Calculated properties

KScTeSe [P1, no. 1] | r2SCAN meta-GGA | mean distance from Te to its 3 nearest neighbours 2.954 Å
PdNb2S4Te2 [C2/m, no. 12] | r2SCAN+D3(BJ) | mean distance from Te to its 3 nearest neighbours 2.762 Å
TiTeS [Cm, no. 8] | rVV10 | mean distance from Te to its 3 nearest neighbours 2.858 Å | mean distance from S to its 3 nearest neighbours 2.431 Å
Sn2TeS2 [C2/m, no. 12] | rVV10 | mean distance from Te to its 3 nearest neighbours 2.979 Å | mean distance from S to its 3 nearest neighbours 2.787 Å